PtVMoSe6, neutral Va_Se (next to 2 Mo and 1 V) in a sheet, 27 atoms per supercell, pure elements as reference / HSE06 (remark: doubtful: it includes the strain energy of another functional's geometry) / formation energy 2.52 eV
ilmenite NiTiO3, Mo_Ti, Mo doping level: 12.5% / MS1 (remark: not the ground state; doubtful) / calculated widest gap in the density of states around EF 1.008 eV / calculated HOMO-LUMO gap 0.613 eV
Na4OI2 (I4/mmm), (100) face, t_film = 4.6 Å / HSE06 / γ_surf 0.24 J/m²
Be2Zn2Te3S (Cm) / PBEsol / directionally averaged hole effective mass (harmonic mean) 0.265 mₑ / Hill-averaged shear modulus GH 30.58 GPa / VRH Young's modulus 78.20 GPa / highest zone-center phonon frequency of the computed cell 482.9 cm^-1 / energy of mixing ΔE_mix (reference states: BeZnTe2 and BeZnS2, both in space group R3m) 79.09 meV atom⁻¹ / νH 0.279
Ag2CuAl (P4mm), Sn substituting for Al, 1 in 8 / PBEsol / electronic DOS in a window of about ±0.4 eV centered on the Fermi energy 0.251 states/eV per atom
LaYAgCu (F-43m), (110) face, t_film = 10.2 Å / r²SCAN / γ_surf 0.91 J/m²
Mg7In2 (P-31m), (11-20) face, t_film = 5.5 Å / r²SCAN (remark: doubtful: the cells may differ in a second way, such as a distortion that only some of them made, so their differences needn't come from the stated change) / E_vac − EF 3.84 eV
Zr6RuTeSe (P-6) / HSE12s / calculated electronic band gap 0.00 eV
K4Ba4Hg4Bi3Sb (P-43m) / HSE06 (remark: doubtful: the k-points may have missed a band edge, or a crossing of bands) / calculated electronic band gap 1.15 eV
In3Ga5Se5S3 (P3m1) / r2SCAN+D3(BJ) / calculated widest gap in the density of states around EF 1.268 eV / calculated HOMO-LUMO gap 1.268 eV
LaPd2Sn2 (C2/m), (010) face, t_film = 10.2 Å / r²SCAN / electronic DOS in a window of about ±0.2 eV centered on the Fermi energy 0.552 states/eV per atom
Pd5Au2Te (I4/mmm), (100) face, t_film = 10.2 Å / HSE06 / calculated electronic band gap 0.00 eV